Calculations on Zn2W3O8 in No. 186 with r²SCAN+U yield a volume of 11 Å^3/atom.